| crystal | symmetry | case | functional | remark | result |
|---|---|---|---|---|---|
| the gas-phase dissociative ionization e⁻ + GaH2Ph → GaH2 + Ph⁺ + 2 e⁻ | - | - | ωB97M-V//ωB97X-D3(BJ) | not checked against measurements | minimum energy thermochemically required for the reaction at 0 K 11.79 eV |
| amorphous Si$_2$N$_2$O terminated with 1.7 NH$_2$, 3.4 OH and 3.4 NH groups per nm² | - | etch step (*NH)2(*O)SiF + H2O(g) → (*NH)(*O)SiF(OH) + *NH2 (H2O breaking the Si-N back bond), cleaving the 1.71 Å bond of the Si initially bound to F, O, N and N at 1.59, 1.64, 1.69 and 1.71 Å, respectively, 1.18 nm² slab cell | transition-state theory on HSE06-D3(BJ)//r2SCAN+rVV10 | r2SCAN+rVV10 missed its lab check on barriers; its edge-sharing tetrahedra may be unusually reactive; one patch of a glass that a learned potential made; one site of one small amorphous model; the surface is metastable, as it has a lower form | log₁₀ of the barrier-crossing rate (s⁻¹ per free site) from the gas phase at 25 °C and 1 Torr -13.6; log₁₀ of the barrier-crossing rate (s⁻¹ per free site) from the gas phase at 250 °C and 1 Torr -7.0; log₁₀ of the barrier-crossing rate (s⁻¹ per free site) from the gas phase at 600 °C and 1 Torr -3.4; decadic logarithm of the barrier-crossing rate constant in s⁻¹ from the adsorbed state at 25 °C -10.6; decadic logarithm of the barrier-crossing rate constant in s⁻¹ from the adsorbed state at 250 °C -0.8; decadic logarithm of the barrier-crossing rate constant in s⁻¹ from the adsorbed state at 600 °C 4.5 |
| a shorted capacitor of polar (Pca21) Hf0.5Zr0.5O2 (001) between Mo(110) electrodes | - | 6 cation planes thick, ordered alloy, bcc Mo strained to fit the film, abrupt single-domain model, polarization counted from cubic fluorite, planes counted from the interface that the polarization points away from | r2SCAN+rVV10 | not checked against measurements | mean cation Bader charge q$_{Bader}$ in cation plane 1 2.45 e; mean cation Bader charge q$_{Bader}$ in cation plane 2 2.67 e; mean cation Bader charge q$_{Bader}$ in cation plane 3 2.67 e; mean cation Bader charge q$_{Bader}$ in cation plane 4 2.67 e; mean cation Bader charge q$_{Bader}$ in cation plane 5 2.66 e; mean cation Bader charge q$_{Bader}$ in cation plane 6 2.27 e |
| a random fcc Cu0.917Ga0.083 alloy | - | - | r²SCAN | - | average net atomic charge of Cu from Bader analysis -0.02 e; average net atomic charge of Ga from Bader analysis 0.25 e |
| amorphous InGaZnO4 of low density (4.75 g/cm³) | - | In atom (bonded to 5 O at 2.04 to 2.36 Å), defect-free, quenched sample 1 | r²SCAN | such values missed their lab check, which had only other elements; a learned potential made the glass | nuclear quadrupole interaction constant C_Q(¹¹⁵In) 257 MHz; quadrupolar asymmetry 0.75 |
| 5-atom In cluster on Ru(0001), with a full layer of H in fcc hollows | - | before reaction with the surface | RPBE | the same calculation in r2SCAN+rVV10 missed its lab check; a larger cell may hold a lower, longer shape | energy of the heaped or upright form less the flat-lying form 0.32 eV |
| the reaction Ti(CH3NCH2)(N(CH3)2)2(Cp)* → Ti(N(CH3)2)2(Cp)* + CH3NCH2* on N/Ti-terminated TiN(100) | - | - | harmonic transition-state theory on optB88-vdW//rev-vdW-DF2 | the same calculation in rev-vdW-DF2 missed its lab check on barriers | log₁₀ of the forward rate constant k$_f$ (s⁻¹) at 200 °C -2.7; log₁₀ of the forward rate constant k$_f$ (s⁻¹) at 300 °C 0.2; log₁₀ of the forward rate constant k$_f$ (s⁻¹) at 400 °C 2.2; common logarithm of the rate constant of the back reaction in s⁻¹ per site, at 300 °C and unit coverages -2.1 |
| ordered Hf$_{0.5}$Zr$_{0.5}$O$_2$ | Pc | point defect N$_{i}$, ferroelectric orthorhombic phase with alternating (001) planes of Hf and Zr, q = +1 | r²SCAN | such values missed their lab check, which had only other elements; the frozen core may make Hf's shifts 10 to 20% too large | initial-state Hf 4f BE shift vs. pristine bulk (one atom, 2.2 Å from defect center) -0.08 eV; initial-state Hf 4f BE shift vs. pristine bulk (one atom, 3.1 Å from defect center) 0.39 eV |